Calculated properties

K2GeSeS2 (P-1)
functional: r2SCAN+rVV10
avg. Bader vol. (K): 22.0 Å³
avg. Bader vol. (Ge): 14.0 Å³
avg. Bader vol. (Se): 43.0 Å³
avg. Bader vol. (S): 35.4 Å³